We ran HSE06 on r²SCAN geometries on interstitial Na at the Te core of the Frank partial of interstitial type in CdTe (F-43m) (Burgers vector 1/3⟨111⟩, line along ⟨110⟩, fault plane (111), lowest core structure found, one defect per 18.5 Å of line) (remark: the same calculation in r2SCAN missed its lab check in Si; the clean core has a lower form, which was corrected for; includes the potential of a charged line, which depends on the cell) and found that its defect–dislocation interaction energy at defect charge q = +1, with attraction counted as positive is 0.92 eV.